| crystal | symmetry | system | method | remark | result | experimental value |
|---|---|---|---|---|---|---|
| cesium gold fluoride CsAu2F7 | C2/c | - | GGA-PBEsol | - | volume 19 Å³/atom | - |
| tantalum ruthenium cobalt silicide Ta2RuCoSi2 | R-3m | (11-20) surface plane, 5.9 Å thick film | r2SCAN meta-GGA | - | work function 4.5 eV | - |
| potassium sodium scandium fluoride K2NaScF6 | I4/m | (1 0 0) surface plane, 11.9 Å thick film | GGA-PBEsol | - | ionisation energy 6.8 eV | - |
| AgBGeO4 | I-4 | silicon atom occupying a boron lattice site (Si_B), 1/4 substitution | r2SCAN meta-GGA | - | a 4.956 Å; cell parameter along the c axis 7.161 Å; mean distance between the dopant and its 4 nearest neighbours 1.631 Å; per-atom volume change ΔV/V_0 4.967 % | - |
| Cs2OsCl5Br | I4mm | (1 0 0) surface plane, 10.9 Å thick film | r2SCAN meta-GGA | - | maximum site-projected spin moment 1.348 Bohr magnetons | - |
| barium copper phosphide BaCu8P4 | P-1 | - | HISS | - | D(E) averaged from about 0.4 eV below to about 0.4 eV above E_F 0.219 states/eV per atom | - |
| Y4Pd2Ag intermetallic | R-3m | cadmium atom occupying a palladium lattice site (Cd_Pd), 1/8 substitution | r2SCAN meta-GGA | - | D(E) averaged from about 0.4 eV below to about 0.4 eV above E_F 0.751 states/eV per atom | - |
| ordered MgSiP1.5As0.5 | C2 | - | PBEsol+D3(BJ) | doubtful: it includes the strain energy of another functional's geometry | formation energy -0.3 eV per atom | - |
| manganese gallium aluminum oxide MnGaAlO4 | Cmcm | neutral aluminum antisite on the gallium site (Al_Ga), 28 atoms per supercell | GGA-PBEsol | not the ground state | theoretical E_LUMO − E_HOMO 0.182 eV | - |
| CGe3 | Pmmn | - | r2SCAN meta-GGA | - | calculated density 5.619 g/cm³; average nearest-neighbor distance 2.023 Å; a 3.602 Å; b-axis length 7.265 Å; cell parameter along the c axis 5.192 Å; mean nearest-neighbor distance d_NN(Ge) 2.033 Å | - |
| ordered Hg0.25Zn0.75S | P3m1 | (11-20) surface plane, 3.9 Å thick film | DFT-LDA | - | ionisation energy 6.1 eV | - |
| Ge6SSeTe4 | P3m1 | - | vdW-DF-cx | - | formation energy -0.2 eV per atom | - |
| zirconium aluminum silicide Zr2AlSi2 | - | thin (100)-oriented layer, thickness t ≈ 8 Å (ordered-cell indices) | HSE06 hybrid DFT | - | theoretical energy band gap 0.0 eV | - |
| InAl2P3 | P3m1 | neutral Al vacancy (site 2 of 4), 48-atom cell | GGA-PBEsol | doubtful: the moment doesn't fit the electron count, so bands are partly filled on this k-mesh | net magnetic moment of the simulation cell (spin only) 1.663 Bohr magnetons; maximum site-projected spin moment 0.273 Bohr magnetons | - |
| Sc2Cu2Sn intermetallic | P4/mbm | (1 0 1) surface plane, 6.2 Å thick film | r2SCAN meta-GGA | - | theoretical energy band gap 0.0 eV | - |
| copper germanide Cu3Ge | I4/mmm | (1 0 0) surface plane, 11.0 Å thick film | HSE06 hybrid DFT | - | work function 4.6 eV | Cu3Ge (ε1, orthorhombic, Pmmn): work function 4.47 eV (film, epitaxial on c-plane sapphire, average, calibrated against HOPG, KPFM) |
| Ni6BSi2 | P31m | neutral Ni-on-Si antisite, 27-atom cell | HSE06 hybrid DFT | - | D(E) averaged from about 0.4 eV below to about 0.4 eV above E_F 0.392 states/eV per atom | - |
| nickel aluminum oxide NiAl2O4 | Fd-3m | - | SevenNet-l3i5 (machine-learned potential) | - | bulk modulus B 202 GPa | - |
| In2AlPSb2 | I-4m2 | (1 0 0) surface plane, 8.8 Å thick film | HSE06 hybrid DFT | - | surface energy per unit area 0.5 J m⁻² | - |
| W2SeTe3 | P-6m2 | Bi substituting for W (site 1 of 3), 1 in 12 | DFT-LDA | doubtful | net magnetic moment of the simulation cell (spin only) 0.012 Bohr magnetons; maximum site-projected spin moment 0.004 Bohr magnetons | - |
| wurtzite-derived Mg2SbN3 | Cmc21 | (1 1 0) surface plane, 10.2 Å thick film | r2SCAN meta-GGA | - | E_vac − E_CBM 4.1 eV | - |
| tantalum oxide Ta2O5 | Pmmn | platinum atom occupying a tantalum lattice site (Pt_Ta), doped with 12.5% platinum | r2SCAN meta-GGA | - | a 3.860 Å; b-axis length 12.93 Å; cell parameter along the c axis 3.843 Å; mean distance between the dopant and its 6 nearest neighbours 1.960 Å; per-atom volume change ΔV/V_0 -0.808 % | - |
| Pd7InSb2As2 | C2/m | phosphorus atom occupying an arsenic lattice site (P_As), 1/8 substitution | r2SCAN meta-GGA | - | energy of substitution -0.2 eV | - |
| Sc5ZrAu4 | P4/mmm | - | r2SCAN+SOC | doubtful: it includes the strain energy of another functional's geometry | formation energy -0.7 eV per atom | - |
| Cs2ThIBr5 | I4mm | - | HSE06 hybrid DFT | - | formation energy -2.0 eV per atom | - |
| Na2MnTiS4 | P2/m | Cu substituting for Mn, 1 in 4 | DFT-LDA | doubtful: it includes the strain energy of another functional's geometry | energy of substitution 1.1 eV | - |
| YSi2 | P6/mmm | (10-11) surface, 15.7 Å film | r2SCAN meta-GGA | - | surface energy per unit area 0.6 J m⁻² | - |
| cesium magnesium thallium chloride CsMgTlCl6 | P312 | (11-20) surface plane, 6.6 Å thick film | GGA-PBEsol | - | surface energy per unit area 0.1 J m⁻² | - |
| ordered InP0.5As0.5 | P1 | neutral indium vacancy (V_In) (site 4 of 4), 32 atoms per supercell | HSE06 hybrid DFT | - | theoretical largest energy gap near the Fermi level 0.761 eV; theoretical E_LUMO − E_HOMO 0.000 eV | - |
| Mg2LaAg intermetallic | F-43m | neutral magnesium antisite on the lanthanum site (Mg_La), 64 atoms per supercell | r2SCAN meta-GGA | - | D(E) averaged from about 0.4 eV below to about 0.4 eV above E_F 0.636 states/eV per atom | - |
| La8Bi3Te4Se | R-3m | I substituting for Te (site 2 of 2), 1 in 8 | DFT-LDA | - | D(E) averaged from about 0.4 eV below to about 0.4 eV above E_F 0.510 states/eV per atom | - |
| hafnium nickel phosphide HfNi11P | C2/m | neutral nickel vacancy (V_Ni) (next to 10 Ni), 26 atoms per supercell | GGA-PBEsol | doubtful: two programs disagree under PBEsol | net magnetic moment of the simulation cell (spin only) 0.498 Bohr magnetons | - |